According to DFT-r2SCAN, Ni on N's site in TaN (P-62m) (rich limits set by the pure elements or spontaneous vacancies, ignoring other compounds) (remark: not checked against measurements; may not be converged with the cell's size) has a heat of solution of bulk nickel at the Ta-rich limit of 3.80 eV and a heat of solution of bulk nickel at the N-rich limit of 6.50 eV.
According to DFT-r2SCAN, a substitutional Pt impurity at the W site (Pt_W) in hexagonal tungsten monocarbide (WC) (P6̄m2) (remark: not checked against measurements) has a Pt impurity formation energy, referenced to bulk Pt and bulk W of 3.35 eV.